LDA gives MnFeAl2(1 0 0) (No. 119) (thickness t = 7.2 Å) a N(E) within ~0.2 eV of E_F of 0.844 states/eV per atom, a spin polarization near E_F of -27.75 % and a highest spin magnetic moment among all atomic sites of 3.214 μB. r2SCAN+rVV10 gives Ta3W2Mo2 (P-1) a N(E) within ~0.2 eV of E_F of 0.578 states/eV per atom. GGA-PBEsol predicts that MoIr(1 1 0) (No. 123) (thickness t = 3.9 Å) (remark: doubtful) has a N(E) within ~0.2 eV of E_F of 1.028 states/eV per atom. LDA predicts that BaMgAgGa(11-20) (No. 160) (thickness t = 4.7 Å) has a N(E) within ~0.2 eV of E_F of 0.621 states/eV per atom. r²SCAN gives Ba2Pt2Al(11-20) (No. 166) (thickness t = 6.5 Å) (remark: doubtful) a N(E) within ~0.2 eV of E_F of 0.614 states/eV per atom. GGA-PBEsol predicts that the (111) surface of Fr2NbBr6 (Fm-3m) (12.4 Å film) has a N(E) within ~0.2 eV of E_F of 1.223 states/eV per atom. AM05 gives Ti2In2N (No. 166) a N(E) within ~0.2 eV of E_F of 0.567 states/eV per atom. HSE gives a thin film exposing the (101) face of Pd4Ag3 (≈8-Å-thick layer, film plane {771} in the underlying cubic frame, outermost Ag exchanged for Mg) a N(E) within ~0.2 eV of E_F of 0.408 states/eV per atom. AM05 predicts that WNi3Zn2(1 0 1) (No. 123) (thickness t = 12.9 Å) has a N(E) within ~0.2 eV of E_F of 0.580 states/eV per atom. GGA-PBEsol gives the (110) surface of Co5GaAl4 (P4/mmm) (4.0 Å film) (remark: doubtful) a N(E) within ~0.2 eV of E_F of 1.466 states/eV per atom and a spin polarization near E_F of -59.98 %. r²SCAN predicts that BaCu4P2 (C2/m) has a N(E) within ~0.2 eV of E_F of 0.356 states/eV per atom. HSE gives MgCuZn2Se4 (I-42m) a N(E) within ~0.2 eV of E_F of 0.537 states/eV per atom. r²SCAN gives a (10-10) film of Mg3Y2Au4 (about 8 Å thick (on the ordered crystal's own axes), with Cu for the outermost Au) a N(E) within ~0.2 eV of E_F of 0.484 states/eV per atom. rMS-RPBEl gives TaNiCu(11-20) (No. 187) (thickness t = 8.3 Å) a N(E) within ~0.2 eV of E_F of 0.931 states/eV per atom. EV93 predicts that La6Te3SeS2(0 1 0) (No. 12) (thickness t = 12.9 Å) has a N(E) within ~0.2 eV of E_F of 0.692 states/eV per atom. r2SCAN+SOC gives SrMg2AuGa (No. 107) a N(E) within ~0.2 eV of E_F of 0.605 states/eV per atom. r2SCAN+SOC gives Ti4AuZnC2(11-20) (No. 187) (thickness t = 6.1 Å) a N(E) within ~0.2 eV of E_F of 0.650 states/eV per atom. MS0 predicts that TiWO3(0 0 1) (No. 12) (thickness t = 13.3 Å) has a N(E) within ~0.2 eV of E_F of 0.571 states/eV per atom. HISS gives Sr3Zn2Sn4(0 1 0) (No. 12) (thickness t = 9.3 Å) a N(E) within ~0.2 eV of E_F of 0.359 states/eV per atom. N12 gives the (110) surface of ZrNi5Al4 (P4/mmm) (4.1 Å film) (remark: doubtful) a N(E) within ~0.2 eV of E_F of 0.697 states/eV per atom. GGA-PBEsol predicts that SnGe2(0 0 1) (No. 63) (13.7 Å thick hydrogen-passivated film) has a N(E) within ~0.2 eV of E_F of 0.075 states/eV per atom. WC gives the (11-20) surface of Mg3La2Zn3 (R3m) (12.5 Å film) a N(E) within ~0.2 eV of E_F of 0.624 states/eV per atom. r²SCAN gives Y5AgIn4 (No. 123) a N(E) within ~0.2 eV of E_F of 0.612 states/eV per atom. HSE predicts that Ta2WCu (No. 123) has a N(E) within ~0.2 eV of E_F of 0.705 states/eV per atom and an average Fermi velocity of 3.507 10⁵ m/s.